## TaRh2Zn [I4/mmm], (100) slab, 6.1 Å slab
BLYP results
remark: doubtful: it includes the strain energy of another functional's geometry
γ_surf: 1.57 J m⁻²

## SrCuSF [P4/nmm], (100) surface, 9.7 Å film
HISS results
remark: doubtful: it includes the strain energy of another functional's geometry
γ_surf: 0.70 J m⁻²

## BeCdHgS3 [P3m1], (11-20) slab, 3.9 Å slab
GGA-PBEsol results
γ_surf: 0.19 J m⁻²

## InGa2AlO6 [C2/c], (100) slab, 9.3 Å slab
r²SCAN results
γ_surf: 1.22 J m⁻²

## SrB6 [Pm-3m], (110) slab, 14.8 Å slab
r²SCAN results
γ_surf: 3.04 J m⁻²

## Mg2Ga [R32], (10-10) surface, 9.2 Å film
HSE results
remark: doubtful: it includes the strain energy of another functional's geometry
γ_surf: 0.70 J m⁻²

## PuOBr [P4/nmm], (100) slab, 8.1 Å slab
PBEsol+U results
remark: doubtful: it includes the strain energy of another functional's geometry
γ_surf: 0.51 J m⁻²

## W2MoCo3 [Pmm2], (110) slab, 8.5 Å slab
r²SCAN results
γ_surf: 2.74 J m⁻²

## WCrB [Immm], (100) slab, 6.1 Å slab
r²SCAN results
γ_surf: 4.19 J m⁻²

## BaAgBiSe3 [P2_1/m], (010) slab, 4.3 Å slab
SCAN+rVV10 results
remark: doubtful: it includes the strain energy of another functional's geometry
γ_surf: 0.51 J m⁻²

## In2ZrCl6 [C2/m], (001) slab, 22.9 Å slab
GGA-PBEsol results
remark: doubtful: the cell may not be fully relaxed
γ_surf: 0.02 J m⁻²

## beta-Co, (111) slab, 14.0 Å slab
MEAM (force field) results
γ_surf: 2.09 J m⁻²
measured: Co (Fm-3m): mean surface energy = 1.95 J/m² (solid-vapour, near melting point)

## TiTaW [P3m1], (11-20) slab, 4.5 Å slab
SevenNet-0 (machine-learned potential) results
γ_surf: 2.26 J m⁻²

## InGa4NAs4 [R3m], (11-20) slab, 5.9 Å slab
r²SCAN results
γ_surf: 0.74 J m⁻²

## RbHgF2Br [P2_1/m], (110) slab, 7.8 Å slab
HISS results
remark: doubtful: it includes the strain energy of another functional's geometry
γ_surf: 0.10 J m⁻²

## BaAg2Ge2 [I4/mmm], (100) slab, 6.8 Å slab
GGA-PBEsol results
γ_surf: 0.90 J m⁻²

## ordered GaAs0.5Sb0.5 [P2_1], (100) slab, 11.4 Å slab
BEEF-vdW results
remark: doubtful: it includes the strain energy of another functional's geometry
γ_surf: 0.29 J m⁻²

## Ti2Pd2AlSb [I-42d], (110) slab, 6.4 Å slab
r²SCAN results
γ_surf: 1.75 J m⁻²

## CeOBiS2 [P4/nmm], (100) slab, 8.1 Å slab
MACE-MPA-0 (machine-learned potential) results
γ_surf: 0.43 J m⁻²

## Co3Ni [R-3m], (11-20) slab, 6.1 Å slab
r²SCAN+rVV10 results
remark: doubtful: it includes the strain energy of another functional's geometry
γ_surf: 2.89 J m⁻²

## wolframite-type MgMoO4 [P2/c], (010) slab, 11.4 Å slab
r²SCAN results
γ_surf: 0.58 J m⁻²

## SrCaInN [Cmcm], (001) slab, 4.9 Å slab
r²SCAN results
γ_surf: 0.62 J m⁻²

## In2Al3P3Sb2 [R3m], (11-20) slab, 6.2 Å slab
r²SCAN results
γ_surf: 0.63 J m⁻²

## CoCuSnBi [P3m1], (11-20) surface, 4.1 Å film
SevenNet-l3i5 (machine-learned potential) results
γ_surf: 0.67 J m⁻²